Calculated properties

ordered Cd0.8Hg0.2S0.6Se0.4 in R3m, (010)-oriented surface, thickness t = 6.3 Å; hybrid DFT (HSE06); calculated band gap: 2.34 eV